Simulation summary

Al2GeTe (#122)
functional: HSEsol
total magnetic moment per atom: 0.00 μ_B/atom